First-principles data

Task: estimate the Meep, on r2SCAN result for half-Heusler MgPdSb (F-43m).
Answer: wire-grid extinction ratio at 365 nm 37.7 dB and wire-grid transmittance at 365 nm 62 %

Task: estimate the Meep, on r2SCAN result for Sr3In (P63/m, #176).
Answer: wire-grid extinction ratio at 365 nm 12.0 dB and wire-grid transmittance at 365 nm 55 %

Q: What does Meep, on r2SCAN+rVV10 give for HgPt2Te3 (P-3m1, #164)?
A: The wire-grid extinction ratio at 365 nm is 25.0 dB and the wire-grid transmittance at 365 nm is 66 %.

Task: estimate the Meep, on r2SCAN+rVV10 result for Zr6Mn7 (C2/m).
Answer: wire-grid extinction ratio at 365 nm 28.7 dB and wire-grid transmittance at 365 nm 66 %

Q: What does Meep, on r2SCAN give for MnV2TeO7 (P-1) (gap: own, wavelength: 365, period: 100, width: 30, height: 150)?
A: The wire-grid extinction ratio at 365 nm is 4.9 dB and the wire-grid transmittance at 365 nm is 83 %.

Task: estimate the Meep, on r2SCAN result for Y2RhSi2 (C2/m).
Answer: wire-grid extinction ratio at 365 nm 26.6 dB and wire-grid transmittance at 365 nm 65 %

Task: estimate the Meep, on r2SCAN result for Y8TiN6 (R-3, #148).
Answer: wire-grid extinction ratio at 365 nm 8.9 dB and wire-grid transmittance at 365 nm 71 %

Task: estimate the Meep, on r2SCAN result for Er3Pd8Sb4 (Fm-3m, #225).
Answer: wire-grid extinction ratio at 365 nm 25.5 dB and wire-grid transmittance at 365 nm 65 %

Q: What does Meep, on r2SCAN give for Nb2FeB2 (P4/mbm, #127)?
A: The wire-grid extinction ratio at 365 nm is 35.1 dB and the wire-grid transmittance at 365 nm is 64 %.

Task: estimate the Meep, on r2SCAN result for CoNb3Se6 (P6322, #182).
Answer: wire-grid extinction ratio at 365 nm 24.8 dB and wire-grid transmittance at 365 nm 67 %

Task: estimate the Meep, on r2SCAN result for HfZr2Ni (Cmcm, #63).
Answer: wire-grid extinction ratio at 365 nm 28.2 dB and wire-grid transmittance at 365 nm 67 %

Q: What does Meep, on r2SCAN+rVV10 give for Pd2GaTe (P21/c, #14)?
A: The wire-grid extinction ratio at 365 nm is 26.2 dB and the wire-grid transmittance at 365 nm is 65 %.

Task: estimate the Meep, on r2SCAN result for SrZn2Sn2 (P21/m, #11).
Answer: wire-grid extinction ratio at 365 nm 33.1 dB and wire-grid transmittance at 365 nm 70 %

Q: What does Meep, on r2SCAN+rVV10 with the gap of HSE06 give for CuAlGeS4 (I-4, #82)?
A: The wire-grid extinction ratio at 365 nm is 11.6 dB and the wire-grid transmittance at 365 nm is 79 %.